Computed values

HSE gives Co4CuTa (#216) (remark: doubtful: the run may have ended in a false, metastable or unconverged electronic or spin state) a lowest optical phonon at the zone centre (negative if imaginary) of -268.8 cm⁻¹.
GGA-PBEsol predicts that Sn2AsPS6 (#146) (remark: doubtful: it includes the strain energy of another functional's geometry) has a formation energy of -0.24 eV per atom.
r²SCAN predicts that MoInO4 (I41md) has a formation energy of -1.91 eV per atom.
MACE-MPA-0+D3(BJ) (machine-learned potential) gives Cs2SrMg2S4 (C2/m) (+1.6% biaxial strain in the (001) plane) (remark: without LO-TO splitting) a highest zone-center phonon of 350 cm⁻¹.
N12 predicts that InCd2LiTe2Se2 (#42) has a hole mass (harmonic mean over directions) of 0.284 m_e, a shear modulus (Hill average) of 14.23 GPa, a Young's modulus (Hill average) of 37.52 GPa, a highest zone-centre vibration of the computed cell of 298.8 cm⁻¹, an energy of mixing from LiCd2InTe4 and LiCd2InSe4 in the I-42m structure of 11.32 meV/atom and a Poisson's ratio (Hill average) of 0.318.
vdW-DF predicts that Zn2AuTi (#216) has a volume of 16.3 Å³ per atom.
TPSS predicts that Sc4P3Se (Pm-3m) (on the lattice of Sc4As3Se) has a density of states within about 0.2 eV of the Fermi level of 0.227 states/eV per atom.
r²SCAN predicts that AgAlO2 (silver aluminate) (#194) (under biaxial strain of +1.5% in the (11-20) plane) has an energy relative to the unstrained cell of 6.533 meV/atom and a mean in-plane stress, positive in tension of 6.148 GPa.
GGA-PBEsol predicts that BaCo2Cu (Cm) has a magnetic moment of 0.50 μB per atom.
PET-OMat-S (machine-learned potential) predicts that YTi2Mn3 (P4/mmm) has a bulk modulus of 77 GPa.
r²SCAN gives TaFePbSrO6 (#216) (remark: not the ground state) a formation energy of -2.47 eV per atom.
r²SCAN predicts that SiGe (#44) (under an applied pressure of 0.5 GPa) has a longest distance from Si to its first shell of neighbours of 2.420 Å and a change in volume of -0.639 %.
GGA-PBEsol gives Ga4Se3S5 (#1) a volume of 22.5 Å³ per atom.
evGW0@PBEsol predicts that α-cristobalite silica (#92) (biaxially strained by +1% in the (001) plane, cell otherwise fixed) has a calculated band gap of 8.97 eV. Measurements on unstrained SiO2 (quartz, P3121) find a band gap of 9.0 eV (approximate).
HSE predicts that In2GaNaI6 (#148) has a lowest optical phonon at the zone centre (negative if imaginary) of 33.81 cm⁻¹.
r²SCAN predicts that PtFr2H2 (#139) has a mean electronic relative permittivity of 4.812 and a long-wavelength refractive index (mean over directions) of 2.194.
r²SCAN gives BaSrO4 (#12) a calculated smallest direct gap of 2.939 eV.
LDA gives TeAt (#2) a volume of 47.0 Å³ per atom.
WC gives SnPdBaSi2 (#107) (+4.5% shear, axes [001] and [110]) a density of states within about 0.2 eV of the Fermi level of 0.365 states/eV per atom.
PET-OMat-S (machine-learned potential) predicts that GaNiPd (#129) has an elastic constant C44 of 32.21 GPa and a Poisson's ratio (Hill average) of 0.387.
PBEsol+SOC gives RuCuCaGe2 (#119) a density of states within about 0.2 eV of the Fermi level of 0.580 states/eV per atom.
SevenNet-l3i5 (machine-learned potential) gives AlPd2La (#194) (remark: without LO-TO splitting) a highest zone-center phonon of 260 cm⁻¹.
r2SCAN-L predicts that SnCdLi2SeSTe2 (#8) has a calculated band gap of 0.87 eV.
PBEsol+SOC gives Gd3ScS (Pm-3m) a magnetic moment of 4.45 μB per atom.